Computed values

hexagonal tantalum nitride (TaN) (No. 187), (10$\bar{1}$0) cleavage through a layer of substitutional Pt on Ta sites, WC-type lattice, Pt density 2.95 nm⁻² or 1 in 4 primitive plane cells, charge-neutral cell, cut between atomic layers 1.70 Å apart, exposing N on one side and Ta on the other
functional: r2SCAN+rVV10 on r2SCAN geometries
remark: not checked against measurements; r2SCAN probably overstates the clean faces' magnetism; the clean faces are a reconstruction, which may need heat to form
change in the relaxed work of separation per Pt atom (its segregation energy from the crystal to the new surface, negative if it embrittles): -1.74 eV
relative change in the relaxed work of separation (from the pure crystal's): -16.7 %
relaxed work of separation (both faces together): 4.11 J/m²